DFT results

Within GGA-PBEsol, rutile TiO2 with 2 Y for Ti and 1 O vacancy in 8 formula units (lowest arrangement found, (110) film clamped to the lattice of IrO2, space group Cm, the ideal rutile cell's axes a ≤ b) (remark: not checked against measurements; the rutile cell may be better seen as another phase, as it has trigonal-prismatic sites; the rutile cell is partly reconstructed; for one orientation of the dopants) is found to have a volume per formula unit of 34.07 Å³ and a largest deviation of a cell angle from 90° of 10.8 degrees.